First-principles data

Compound	Symmetry	System	Functional	Density of states within about 0.2 eV of the Fermi level [states/eV per atom]	Mean Fermi velocity [10⁵ m/s]	Energy relative to the unstrained cell [meV/atom]	Uniaxial stress, positive in tension [GPa]
Rh3Ir	Pm-3m	+3% uniaxial strain along [001]	GAM	1.527	4.278	10.99	8.818